Computed values

[rev-vdW-DF2] reaction Ru(cyclo[C(CH(CH3)2)CHCHC(CH2)CHCH])(tmm)* → Ru(tmm)* + cyclo[C(CH(CH3)2)CHCHC(CH2)CHCH]* on Ru(0001), tmm: trimethylenemethane (remark: this method puts whole depositions too far uphill): reaction energy at infinite separation of the adsorbed species = -0.28 eV